{"formula": "calcium oxide", "sg": "Fm3̄m", "xc": "RPBE", "lattice parameter a [Å]": 4.886}
{"formula": "planar-constrained hexagonal h-GaN with 8.33% of the cations replaced by Ca and 8.33% by Si", "case": "epitaxially strained to the (0001) plane of the wurtzite phase at -2% biaxial strain, single Ga₄₀Ca₄Si₄N₄₈ SQS", "xc": "LDA", "remark": "not checked against measurements", "lattice parameter a [Å]": 3.113, "c-axis length [Å]": 5.471}
{"formula": "polar orthorhombic (Pca21) Hf₀.₅Zr₀.₅O₂ with Sc on 6.25% of the cation sites and H on 3.12% of the anion sites", "case": "zero stress, one Hf₁₅Zr₁₅Sc₂O₆₂H₂ special quasirandom structure (SQS)", "xc": "r²SCAN+rVV10", "remark": "not checked against measurements", "lattice parameter a [Å]": 5.240, "cell parameter b [Å]": 5.035, "c-axis length [Å]": 5.066}
{"formula": "8-formula-unit CaTiO₃ perovskite supercell with 4 Ba substituted for Ca and 4 Hf for Ti", "case": "one SQS supercell relaxed to zero stress, P1 symmetry, pseudocubic a ≤ b ≤ c", "xc": "LDA", "remark": "not checked against measurements", "lattice parameter a [Å]": 3.932, "unit-cell edge length b [Å]": 3.959, "cell length c [Å]": 4.010, "formula unit volume V_fu [Å^3]": 62.42}
{"formula": "zinc blende Al0.75Sc0.25N with Si on 8.33% of the cation sites and C on 8.33% of the anion sites", "case": "stress-free, one quasi-random Al32Sc12Si4C4N44 cell", "xc": "LDA", "remark": "not checked against measurements", "lattice parameter a [Å]": 4.457}
{"formula": "planar-constrained hexagonal h-AlN with 25% of the cations replaced by Be and 25% by Ge", "case": "zero stress, one Al₂₄Be₁₂Ge₁₂N₄₈ special quasirandom structure (SQS)", "xc": "r²SCAN+rVV10", "remark": "not checked against measurements", "lattice parameter a [Å]": 3.172, "c-axis length [Å]": 4.400}
{"formula": "rock-salt SrO with 1 Be for Sr in 16 formula units", "case": "stress-free, space group R3m, pseudocubic axes a ≤ b ≤ c", "xc": "r²SCAN+rVV10", "remark": "not checked against measurements", "lattice parameter a [Å]": 5.115, "unit-cell edge length b [Å]": 5.115, "cell length c [Å]": 5.115, "formula unit volume V_fu [Å^3]": 33.44, "max. cell-angle deviation from 90° [deg]": 0.8}
{"formula": "Cr-doped wurtzite GaN with Cr on 16.7% of cation sites", "case": "zero stress, one Ga₄₀Cr₈N₄₈ special quasirandom structure (SQS)", "xc": "LDA", "remark": "not checked against measurements", "lattice parameter a [Å]": 3.157, "c-axis length [Å]": 5.129}
{"formula": "anatase cell of 16 TiO₂ units with 1 La and 1 V occupying Ti positions", "case": "most stable configuration found, fully relaxed cell, P1 symmetry, ideal anatase axes with a ≤ b", "xc": "LDA", "remark": "not checked against measurements", "lattice parameter a [Å]": 3.739, "unit-cell edge length b [Å]": 3.746, "cell length c [Å]": 9.821, "formula unit volume V_fu [Å^3]": 34.39, "max. cell-angle deviation from 90° [deg]": 0.6}
{"formula": "GaN (wurtzite), Mg content 12.5% and W content 4.17% of cation sites", "case": "zero stress, one Ga₄₀Mg₆W₂N₄₈ special quasirandom structure (SQS)", "xc": "HSE06", "remark": "not checked against measurements", "lattice parameter a [Å]": 3.223, "c-axis length [Å]": 5.197}
{"formula": "8-formula-unit BaTiO₃ perovskite supercell with 4 Ca substituted for Ba and 4 Hf for Ti", "case": "one SQS supercell relaxed to zero stress, P1 symmetry, pseudocubic a ≤ b ≤ c", "xc": "LDA", "remark": "not checked against measurements", "lattice parameter a [Å]": 3.932, "unit-cell edge length b [Å]": 3.959, "cell length c [Å]": 4.010, "formula unit volume V_fu [Å^3]": 62.42}
{"formula": "ZnS, layered hexagonal, buckling suppressed by constraint, Mg dopant on 33.3% of cation sites", "case": "zero stress, one Zn₃₂Mg₁₆S₄₈ special quasirandom structure (SQS)", "xc": "LDA", "remark": "not checked against measurements", "lattice parameter a [Å]": 4.021, "c-axis length [Å]": 5.441}